PBEsol gives Si on the Al sublattice at the Σ9 (221)[1-10] symmetric tilt GB of CsCl-ordered NiAl (solute concentration at the boundary of 1 atom/0.74 nm²) (remark: not checked against measurements) a minimum segregation energy over all sites, relative to a substitutional site in bulk NiAl (negative if bound) of -0.38 eV.